Relaxed structures from a DFT study of Si on N's site next to Ti on Si's site in Si3N4 (P63/m); on the N site with 3 Si at a mean 1.73 Å

They can include metastable forms, forms that only their symmetry keeps from distorting, and reference structures, such as a clean host or a free molecule. Many lattices were held, and may come from another functional. Learned potentials proposed many of the starting structures, and made any amorphous part.

A supercell with the defect (95 N, 72 Si and 1 Ti atoms, net moment 1 μB), relaxed in HSE06:
168
Lattice="0 -13.173 0 11.4082 -6.5865 0 -3.8027 6.5865 11.6245" pbc="T T T"
N 8.678 -15.395 0.729
Si 5.527 -14.745 0.726
Ti 3.217 -14.55 0.726
Si 10.041 -14.332 0.731
N 5.174 -12.961 0.724
N 8.979 -11.217 0.727
N 1.429 -11.074 0.727
Si -0.22 -10.49 0.729
Si 7.401 -10.499 0.724
N 0.006 -8.784 0.732
N 7.606 -8.787 0.72
N 4.831 -8.748 0.726
Si 1.599 -8.128 0.73
Si 9.197 -8.115 0.723
Si 6.238 -7.728 0.722
N 1.385 -6.416 0.728
N 8.952 -6.397 0.726
N 5.188 -4.636 0.724
Si 3.58 -3.851 0.726
N 1.007 -2.187 0.724
Si 0.786 -0.346 0.726
N 2.18 -13.308 2.134
N 10.394 -17.59 2.184
Si 7.885 -15.874 2.195
N 6.353 -15.103 2.205
N 9.985 -13.394 2.19
Si 5.193 -12.007 2.173
Si 9.807 -11.674 2.182
Si 2.226 -11.563 2.2
N 3.825 -10.958 2.188
N 6.6 -11.002 2.177
Si 4.029 -9.239 2.183
N 2.438 -8.555 2.191
N 10.024 -8.592 2.179
N 6.201 -6.792 2.185
Si 1.387 -5.475 2.18
Si 8.99 -5.45 2.177
Si 6.017 -5.062 2.17
N 2.795 -4.503 2.184
N -0.001 -4.437 2.178
N 7.621 -4.404 2.19
Si 0.198 -2.739 2.177
N 3.771 -2.159 3.412
Si 5.403 -14.683 3.584
N 5.195 -12.96 3.622
N 8.981 -11.213 3.637
N 1.383 -11.137 3.649
Si -0.221 -10.486 3.643
Si 7.399 -10.501 3.634
N 0.004 -8.778 3.648
N 4.824 -8.755 3.643
N 7.606 -8.785 3.635
Si 1.596 -8.116 3.648
Si 9.198 -8.116 3.633
Si 6.229 -7.737 3.635
N 1.393 -6.4 3.649
N 9.029 -6.389 3.636
N 5.185 -4.585 3.628
Si 3.579 -3.917 3.588
N 0.998 -2.202 3.621
Si 2.346 -1.127 3.567
N 8.669 -15.378 3.658
Si 10.039 -14.326 3.653
N 2.37 -0.205 5.047
Si 5.18 -12.017 5.08
Si 2.206 -11.643 5.085
N 3.801 -10.977 5.088
N 6.586 -11 5.084
Si 4.012 -9.26 5.092
N 2.426 -8.558 5.106
N -1.409 -6.795 5.108
N 6.195 -6.786 5.085
Si 1.385 -5.431 5.082
Si 8.989 -5.432 5.088
Si -1.591 -5.071 5.091
Si 6.011 -5.058 5.079
N 0 -4.396 5.087
N 2.785 -4.392 5.065
N 7.606 -4.392 5.089
Si 0.204 -2.683 5.085
Si 7.812 -2.676 5.084
N -1.379 -1.977 5.087
N 6.214 -1.971 5.058
N -1.016 2.178 5.098
N 8.61 -15.342 6.543
N 5.209 -12.967 6.532
N 1.372 -11.202 6.541
N 8.979 -11.205 6.539
Si 7.393 -10.499 6.538
N 4.813 -8.756 6.543
N 7.602 -8.78 6.539
Si 9.196 -8.105 6.539
Si 6.219 -7.739 6.537
N 1.418 -6.375 6.541
N 9.025 -6.377 6.542
N 5.174 -4.612 6.535
Si 3.59 -3.908 6.522
N 1.018 -2.175 6.529
N 3.796 -2.189 6.482
Si 5.391 -1.518 6.518
Si 2.414 -1.147 6.511
Si -0.212 -10.496 6.555
N -0.005 -8.775 6.594
Si 1.592 -8.101 6.559
Si -1.393 -7.739 6.567
Si 5.183 -12.022 7.99
N 3.802 -10.979 7.989
N 6.589 -11.005 7.989
Si 4.01 -9.263 7.998
N 2.412 -8.557 8.02
N -1.431 -6.793 8.03
N 6.193 -6.79 7.988
Si 1.383 -5.428 7.992
Si -1.594 -5.057 7.995
Si 6.011 -5.067 7.986
N 0.001 -4.391 7.987
N 2.785 -4.405 7.982
N 7.603 -4.395 7.99
Si 0.214 -2.673 7.985
Si 7.804 -2.682 7.987
N -1.37 -1.971 7.985
N 6.219 -1.978 7.975
N 2.394 -0.202 7.973
Si -2.419 1.156 7.998
Si 2.208 1.527 7.995
N -1.02 2.197 8.012
Si 7.384 -10.487 9.441
N 4.867 -8.794 9.424
N 7.61 -8.779 9.447
Si 6.236 -7.74 9.437
N -2.418 -4.55 9.43
N 5.177 -4.623 9.442
Si 3.595 -3.913 9.436
N 1.025 -2.169 9.433
N 3.802 -2.198 9.422
Si -2.206 -1.53 9.438
Si 5.395 -1.53 9.435
Si 2.427 -1.15 9.429
N -2.411 0.187 9.431
N 5.224 0.195 9.441
N 1.381 1.998 9.446
Si 1.601 -8.096 9.493
Si -1.458 -7.714 9.51
N 1.396 -6.372 9.451
Si -0.223 2.669 9.488
N -2.809 4.386 9.451
N -0.032 -8.745 9.667
Si 5.187 -12.037 10.9
N 3.818 -10.991 10.887
N 6.591 -11.006 10.899
Si 4.082 -9.289 10.886
N 2.55 -8.517 10.873
N 6.181 -6.806 10.898
N -1.623 -6.721 10.943
Si 1.391 -5.42 10.901
Si 6.004 -5.086 10.896
Si -1.576 -4.976 10.878
N 0.023 -4.372 10.887
N 2.797 -4.414 10.893
N 7.603 -4.436 10.899
Si 0.228 -2.652 10.893
Si 7.802 -2.739 10.896
N -1.364 -1.968 10.893
N 6.22 -2.006 10.889
N 2.399 -0.206 10.881
Si -2.416 1.112 10.899
Si 2.215 1.523 10.903
N -1.009 2.084 10.893
